First-principles data

Crystal; Symmetry; Method; Average Pb-site bond length (5 nearest neighbors) [Å]
Ni3AgPb2Bi; Cm; r²SCAN; 2.730